Simulation summary

Zr₃TiN₄ [I4/mmm] by rev-vdW-DF2 => DOS within ~0.4 eV of E_F 0.392 states/eV per atom
Nb₂Mo₂S₇Se [P3m1], neutral missing sulfur atom (V_S) (site 7 of 7), supercell of 36 atoms by GFN1-xTB (tight binding) (remark: doubtful: it relaxed to a cell whose proportions differ from the given one's by over 8%) => DOS within ~0.4 eV of E_F 0.499 states/eV per atom
HfNb₂N₃ [P6̄m2], hydrogen on the nitrogen site (H_N) (site 1 of 3), site fraction 1/24 by PBEsol => DOS within ~0.4 eV of E_F 0.312 states/eV per atom
L12 TaCo₃, antimony on the tantalum site (Sb_Ta), 12.5% Sb doping by HSE06 => DOS within ~0.4 eV of E_F 0.343 states/eV per atom
PdCu6 [P4/mmm] by r2SCAN => DOS within ~0.4 eV of E_F 0.287 states/eV per atom
TiAl [P3m1], neutral Al vacancy (site 2 of 5), 40-atom cell by HSEsol => DOS within ~0.4 eV of E_F 0.623 states/eV per atom
Si₃C₂Ge [P4̄m2], neutral carbon self-interstitial (Cᵢ), supercell of 48 atoms by r2SCAN => DOS within ~0.4 eV of E_F 0.158 states/eV per atom
Pd2SbTe3 [P-3], neutral Te-on-Pd antisite (next to 2 Sb and 4 Te), 36-atom cell by r2SCAN => DOS within ~0.4 eV of E_F 0.464 states/eV per atom
Ti6Co7Al16 [Fm-3m], neutral Co vacancy (site 1 of 2), 29-atom cell by N12 => DOS within ~0.4 eV of E_F 0.661 states/eV per atom
Co₂AlSi₂ [P3̄m1], indium on the cobalt site (In_Co), site fraction 1/12 by r2SCAN => DOS within ~0.4 eV of E_F 0.229 states/eV per atom
Ca₂TaPt₃Si₄ [P4̄m2] by PBEsol => DOS within ~0.4 eV of E_F 0.405 states/eV per atom
Zr5Pb3 [P63/mcm], Sc substituting for Zr (8-fold site), 1 in 20 by r2SCAN+SOC => DOS within ~0.4 eV of E_F 0.665 states/eV per atom
Sb3AsTe3 [Pm] by optB88-vdW => DOS within ~0.4 eV of E_F 0.175 states/eV per atom
FeIr3 [Pm-3m] by r2SCAN+rVV10 => DOS within ~0.4 eV of E_F 0.861 states/eV per atom, electron spin polarization in an energy window around E_F 23.74 %, maximum atom-resolved spin moment 3.276 μ_B
Zr₆CoSi₂ [P31m] by r2SCAN => DOS within ~0.4 eV of E_F 0.983 states/eV per atom
blue gold (AuIn₂) by SG4 => DOS within ~0.4 eV of E_F 0.337 states/eV per atom
Ca₂Pt₇GaP₃ [F222], selenium on the phosphorus site (Se_P) (4-fold site), site fraction 1/12 by HSE06 => DOS within ~0.4 eV of E_F 0.235 states/eV per atom
Au13Cu2 [P-1], In substituting for Au (site 6 of 7), 1 in 26 by PBEsol => DOS within ~0.4 eV of E_F 0.282 states/eV per atom
Mg₃Y₂LuIr₂Au [Amm2] by LDA => DOS within ~0.4 eV of E_F 0.604 states/eV per atom
Ti₃Co₂Al₃ [P6̄2m] by vdW-DF2 => DOS within ~0.4 eV of E_F 0.637 states/eV per atom
B2 CoGa [Pm-3m] by rev-vdW-DF2 => DOS within ~0.4 eV of E_F 0.624 states/eV per atom
Nb2VCN2 [Pm] by SG4 => DOS within ~0.4 eV of E_F 0.509 states/eV per atom
Ca₂PdCuP₂ [P6̄m2], silver on the palladium site (Ag_Pd), site fraction 1/4 by PBEsol (remark: doubtful) => DOS within ~0.4 eV of E_F 0.206 states/eV per atom
Sr4As3PF4 [Cm] by optB88-vdW => DOS within ~0.4 eV of E_F 0.164 states/eV per atom